Q: What does transition-state theory on optB88-vdW//r2SCAN+rVV10 give for the reaction Ru(tmm)(CO)3 → Ru(tmm)(CO)2* + CO* (Ru(tmm)(CO)3 = tricarbonyl(trimethylenemethane)ruthenium) at a full inhibitor layer of acetylacetone (enol) (bound by Hacac → C5H7O2* + H*; 2.6 per nm²), less one molecule per cell, on clean (001) surface of C54-type TiSi2 (1.57 nm² cell, gas at 10 Pa) (remark: not checked against measurements; from a constrained structure, not a true saddle; the inhibitors move aside, over an unknown barrier; the slab has a lower form; with estimated vibrations)?
A: The Arrhenius activation energy at 250 °C, relative to the adsorbed state is 0.27 eV, the log10 of the first-order rate constant for reaction of the adsorbed species, in s⁻¹, at 250 °C is 10.5 and the log10 of the gross forward rate per site in s⁻¹ at 250 °C, not corrected for the reverse reaction is 4.2.

Q: What does ωB97M-V//ωB97X-D3(BJ) give for the gas-phase dissociation Ir(hfac)(CO)⁺ → Ir(CO)⁺ + hfac (hfac: hexafluoroacetylacetonato) (remark: not checked against measurements)?
A: The energy of dissociation at 0 K is 3.87 eV.

Q: What does ωB97M-V/SMD//B3LYP-D4 give for the intermediate in the aqueous cleavage of the Si-O bond of Si(CH3)3-OSiH3 (a cluster model of a low-k organosilicate) by OH⁻ with N(CH3)4⁺ (3 further explicit waters, etchant at 1 mol/L, its parts already together, associative path; at this point: adduct)?
A: The bond order (Wiberg) of the Si–O linkage to the departing fragment is 0.40, the IAO atomic charge at the Si centre is 1.50 e and the net atomic charge of the leaving O from IAO population analysis is -1.01 e.

Q: What does a collision-limit estimate on ωB97M-V//PBE0-D3(BJ) give for the gas-phase reaction Nb(iPr)Cl4 → NbCl4 + iPr (remark: not checked against measurements)?
A: The upper bound on log10(k∞/s⁻¹) at 200 °C is 5.2, the upper bound on log10(k∞/s⁻¹) at 300 °C is 7.7 and the upper bound on log10(k∞/s⁻¹) at 400 °C is 9.4.

Q: What does RPBE//rev-vdW-DF2 give for O2 on EtCp-precovered Ru(0001) (1.9 EtCp/nm²) (1.59 nm² cell) (remark: the same calculation in rev-vdW-DF2 missed its lab check on clean surfaces; an adsorbed state may be short-lived)?
A: The energy of adsorption (negative = exothermic) is -1.56 eV.

Task: estimate the RPBE on r2SCAN geometries result for Sn diffusion by exchange with a vacancy in RuAl (Pm-3m, no. 221) (on Ru's site, paired with a vacancy of Ru, rich limits set by the pure elements or spontaneous vacancies, ignoring other compounds) (remark: the same calculation in r2SCAN missed its lab check; may not be converged with the cell's size; an upper bound; diffusion in real samples may be far faster).
Answer: diffusion activation energy at the equilibrium vacancy concentration under Ru-rich conditions 3.66 eV and diffusion activation energy at the equilibrium vacancy concentration under Al-rich conditions 2.40 eV

Q: What does r2SCAN+rVV10//rev-vdW-DF2 give for SiHF2(a) → SiHF(a) + F(a) on the Ir(211) facet (remark: the same calculation in rev-vdW-DF2 missed its lab check)?
A: The activation barrier relative to the adsorbed reactant is 0.95 eV.

Q: What does rev-vdW-DF2 give for As on Se's site in free-standing monolayer 2H-MoSe2 (remark: such values missed their lab check)?
A: The (-1/0) CTL above the VBM is 0.42 eV, the (-1/0) CTL below the CBM is 1.07 eV and the position of the 0/-1 defect transition level relative to E_vac is -5.11 eV.

Q: What does LAK on r2SCAN geometries give for an In atom (bonded to 5 O and 1 H; to 5 O without the defect; 2.07 Å from the defect) at interstitial H (charge -1; as H on metal; nearest metals Zn at 1.6 Å, In at 2.1 Å, Zn at 2.6 Å, Zn at 3.2 Å and Zn at 3.2 Å) in a-InZnO (In:Zn = 1:5) (remark: such values missed their lab check, which had only other elements; a learned potential made the glass; usually not the lowest form at this charge)?
A: The C_Q(¹¹⁵In) is -116 MHz.

Task: estimate the ωB97M-V//ωB97X-D3(BJ) result for the gas-phase dissociation SnMeBr3⁺ → SnBr3 + CH3⁺ (remark: not checked against measurements).
Answer: energy of dissociation at 0 K 2.68 eV

Q: What does r2SCAN give for Er-substituted polar orthorhombic HfO2 with Er on 12.5% of cation sites and 3.12% of the O sites vacant to compensate it (stress-free, one quasi-random Hf28Er4O62 cell, uniform polarization reversal through the tetragonal structure) (remark: the same calculation in r2SCAN+rVV10 missed its lab check; real films switch at far lower fields)?
A: The intrinsic switching field from the maximum slope of the energy path, forward is 10.4 MV/cm and the intrinsic Ec from the steepest slope of the path (backward) is 3.3 MV/cm.

Task: estimate the r2SCAN-D4//ωB97X-D3(BJ) result for the gas-phase dissociation triaz → (CH3)2CHNNNC(CH3)2 + H (parent molecule: the neutral radical of the 1,3-diisopropyltriazenido ligand) (remark: not checked against measurements).
Answer: bond dissociation energy (BDE) at 0 K 1.77 eV

Task: estimate the r2SCAN+rVV10 result for the reaction Si2H6(g) → Si2H5* + H* (dissociative adsorption) at the two atoms of the upper terrace's last dimer (bare Si and bare Si) on clean stepped Si(001)-2×1 with rebonded SB steps (4.73 nm² cell) (remark: the steps were kept buckled, though a level form with spins is lower in some methods).
Answer: change in activation energy on including ZPE, with the adsorbed state as the initial state 0.01 eV, ZPE correction to the transition state energy, referenced to the separated reactants 0.02 eV, zero-point energy correction to the adsorption energy before reaction 0.01 eV and zero-point vibrational energy (ZPVE) correction to the reaction energy of the product relative to the separated reactants 0.05 eV

Task: estimate the r2SCAN with semicore states result for an In atom (bonded to 5 O at 2.08 to 2.19 Å) (the lower in coupling of 2 such) in amorphous mixed oxide of indium, gallium and zinc in the atomic proportions 2:1:1 (defect-free, quenched sample 1) (remark: such values missed their lab check, which had only other elements; a learned potential made the glass).
Answer: C_Q(¹¹⁵In) -232 MHz

Q: What does RPBE give for an ordinary Ge–Ge bond in the vicinity of the interface of nitrided GeO2 with (001) germanium (1.1 Å into the Ge from interface 2, total charge 0, reaction: among the atoms of Ge-Ge + HF, a step that breaks Ge-Ge and F-H and forms Ge-H, Ge-H and Ge-F) (remark: one path at one site in one model; a more direct path may be much lower; not checked against measurements)?
A: The energy at the top of the minimum-energy path relative to the unreacted neutral site and isolated HF is 2.21 eV.

Q: What does LAK give for Lu5Ir3 (P6_3/mcm, no. 193) (r2SCAN structure)?
A: The average Fermi velocity is 3.94 ×10⁵ m/s.

Task: estimate the r2SCAN-D4/SMD//B3LYP-D4 with no outer waters result for the aqueous conversion of [Au(C2H3N3)(H2O)3]³⁺ (square planar, singlet, ligand bound by 1 ring N, protonated at ring N) to [Au(C2H4N3)(OH)(H2O)2]³⁺ (square planar, singlet, ligand bound by 1 ring N, protonated at ring N ×2) (balanced by liquid water; ligand, in any protonation state: 1,2,4-triazole) (remark: not checked against measurements).
Answer: standard ΔG at 25 °C -8.0 kJ mol⁻¹

Q: What does ωB97M-V//ωB97X-D3(BJ) give for the gas-phase dissociation InF3(py) → InF2(py) + F (py: pyridine) (remark: not checked against measurements)?
A: The bond dissociation energy (BDE) at 0 K is 4.83 eV.

Task: estimate the PBEsol result for an ordered alloy with sulfur at a site fraction x = 1/8 on the arsenic sublattice of GaAs (F-43m, no. 216) (neutral Ga8As7S cell of symmetry F-43m, in tension along [111], other stresses relaxed).
Answer: tensile Cauchy stress σ at a strain of 1% 0.91 GPa, tensile Cauchy stress σ at a strain of 2.5% 2.29 GPa, tensile Cauchy stress σ at a strain of 5% 4.63 GPa, tensile Cauchy stress σ at a strain of 7.5% 6.78 GPa, tensile Cauchy stress σ at a strain of 10% 8.50 GPa and tensile Cauchy stress σ at a strain of 12.5% 9.50 GPa

Q: What does transition-state theory on PBEsol give for one adsorbed Cu atom at a B-type step (triangular microfacet) of Cu(111) with an alternating Cu–W step edge (remark: the same calculation in r2SCAN+rVV10 missed its lab check on barriers; the added element's arrangement is assumed)?
A: The k_hop,down per path (T = 25 °C) is 7.5e+08 s⁻¹, the k_hop,down per path (T = 100 °C) is 3.8e+09 s⁻¹, the k_hop,down per path (T = 250 °C) is 2.4e+10 s⁻¹ and the k_hop,down per path (T = 400 °C) is 6.7e+10 s⁻¹.

Task: estimate the HSE06 ΔSCF on r2SCAN+rVV10 geometries result for a C atom (bonded to 3 C and Ru; one of 2 alike) of intact adsorbed Ru(EtCp)2 on pristine am-InGaZnO4 surface (coverage 0.86 per nm²) (remark: not checked against measurements; one small patch, and a learned potential made the glass; a bond of the surface opens).
Answer: core-level C 1s binding-energy shift (relative to C bonded to 3 C and Ru in gaseous Ru(EtCp)2) 1.44 eV

Q: What does rev-vdW-DF2 give for the band of the skeletal bend at Al bonded to six O (mixed with the Al-O stretch of OH bonded to two Al and Mo; Al-O stretch of O bonded to two Al and Mo; one mode per cell) at the reacting site after the step O-H* + O-MoF5* → (O)2MoF4* + HF (earlier: MoF6 binds at O-H and loses F as HF) on hydroxylated α-Al2O3(0001) slab bearing 15.3 bridging OH per square nanometer of surface (1.4 nm² cell) (remark: not checked against measurements; the product may have lower forms; less sure, as it couples to atoms that were held)?
A: The absolute IR intensity A per cell (E-field perpendicular to the surface) is 14 km/mol.

Q: What does optB88-vdW//rev-vdW-DF2 give for an adlayer of Me-amd on Ni/Si-terminated NiSi(010) (axes b < a < c) (1.73 nm² cell, Me-amd: N,N'-dimethylacetamidinate) (remark: not checked against measurements)?
A: The E_f/adsorbate (mean) at 0.6 per nm², gas references CH4, NH3 and H2 is 2.01 eV, the E_f/adsorbate (mean) at 1.2 per nm², gas references CH4, NH3 and H2 is 2.12 eV, the E_f/adsorbate (mean) at 1.7 per nm², gas references CH4, NH3 and H2 is 2.23 eV, the E_f/adsorbate (mean) at 2.3 per nm², gas references CH4, NH3 and H2 is 2.33 eV, the E_f/adsorbate (mean) at 2.9 per nm², gas references CH4, NH3 and H2 is 2.42 eV and the E_f/adsorbate (mean) at 3.5 per nm², gas references CH4, NH3 and H2 is 2.68 eV.

Q: What does ωB97M-V/C-PCM//B3LYP-D4 give for the reaction in which H2O2 in water oxidizes the silicon–germanium bond of the SiGe model cluster SiH3-GeH3 (3 further explicit waters, etchant at 1 mol/L, multistep oxidation) (remark: this method missed its lab check; ωB97M-V's barriers for Ge and SiGe are far above those from measured etch rates)?
A: The largest free energy barrier at 25 °C measured from the reactants or any preceding minimum is 141.2 kJ mol⁻¹ and the log10 of the pseudo-first-order Eyring rate constant per bond in s⁻¹ at 25 °C and 1 mol/L etchant is -11.9.

Task: estimate the LAK on r2SCAN geometries result for an O atom (neighbours Zn at 1.97 Å (which has 4 O), Zn at 2.06 Å (4 O), In at 2.16 Å (6 O), In at 2.26 Å (6 O); 3.02 Å from the defect) at an O vacancy (charge +1; the missing O was bonded to 2 In and 2 Zn; nearest metals Zn at 1.7 Å, In at 2.3 Å, In at 2.8 Å, Zn at 3.1 Å and Ga at 3.1 Å) in amorphous mixed oxide of indium, gallium and zinc in the atomic proportions 1:1:2 (remark: not checked against measurements; a learned potential made the glass; it may ionize in a larger cell; this form is never the stable one in HSE06).
Answer: ¹⁷O a_iso -70.3 MHz, oxygen-17 principal hyperfine parameter A of smallest magnitude -61.7 MHz, ¹⁷O hyperfine coupling Ayy (intermediate-magnitude principal value) -62.1 MHz and largest-magnitude principal component of the oxygen-17 hyperfine interaction -87.3 MHz

Q: What does ωB97M-V//ωB97X-D3(BJ) give for the gas-phase dissociation SiF2(OiPr)⁺ → SiF(OiPr)⁺ + F (remark: not checked against measurements)?
A: The energy of dissociation at 0 K is 6.11 eV.

Task: estimate the DD-PBE0 on HSE06 geometries result for the point defect P_N in wurtzite AlN (charge +1, spin 1/2, about C3v symmetry, nucleus: Al with 3 N at 1.85 Å and 1 P at 2.42 Å, 2.42 Å from the atom with the most spin).
Answer: ²⁷Al CQ 20.0 MHz and local spin population from Voronoi analysis 0.075 electrons

Q: What does ωB97X-D3(BJ) give for gaseous InBrI⁺ (singlet, cation of: bromoiodoindium)?
A: The r(In-Br) is 2.335 Å, the r(In-I) is 2.498 Å and the bromine–indium–iodine angle is 180 °.

Q: What does r2SCAN on a learned potential's geometries give for an added hydrogen atom in amorphous Mo2C (mean over cells) (remark: a learned potential made the glass)?
A: The mean hop length along the easiest endless path is 1.5 Å.

Task: estimate the HISS result for the point defect Mn_Si in 4H-SiC (P6_3mc, no. 186) (on the quasi-cubic site of Si, net spin 3 μB at charge 0 and 4 μB at charge -1) (remark: such barriers missed their lab check, and real ones can be far lower).
Answer: non-radiative electron-capture barrier by Marcus theory, starting from charge state 0 2.08 eV and Marcus barrier for hole capture in charge state -1 1.12 eV

Task: estimate the rev-vdW-DF2 result for the reaction CN* → C* + N* on Rh(111) precovered with 6.0 N per nm² (1.01 nm² cell) (remark: this method missed its lab check on clean surfaces' barriers; the layer has a lower arrangement that the search missed).
Answer: activation barrier relative to the adsorbed reactant 2.26 eV and coverage-induced shift of the transition-state energy from its clean-surface value, both relative to the gas phase 1.36 eV

Task: estimate the PBEsol on HSE06 geometries result for the (V_Si–V_Ge) defect complex in zinc blende SiGe (an ordered alloy, charge -3, spin 1/2, about C1 symmetry, nucleus: Si with 3 Ge at 2.48 to 2.60 Å and 1 Si at 2.80 Å, 4.29 Å from the atom with the most spin) (remark: sensitive to the k-mesh).
Answer: local spin population from Voronoi analysis 0.010 electrons